We ran r2SCAN on Zn-site In in Zn3MgSe4 [P-43m, no. 215] (ordered alloy) (remark: this charge state isn't settled) and found that its nearest-neighbour distance dNN of In (neighbour: Se), charge 0 is 2.75 Å and its displacement of In from the lattice site in charge state 0 is 0.04 Å.